NbFe4Al8 (I4/mmm), double counting: fixed, bands: pbesol, kelvin: 600 | PBEsol+DMFT at 600 K with a fixed double counting | magnetic ions' share of the states at the poorer edge of the gap by DMFT, taken as 0 if there is no gap or a wide band sets it: 0.00 %
Mn4Al2B4O12Te (I-42m), transition: Néel | HSE06 fit to orders, Monte Carlo | Néel temperature by the fit to orders in HSE06: 16 K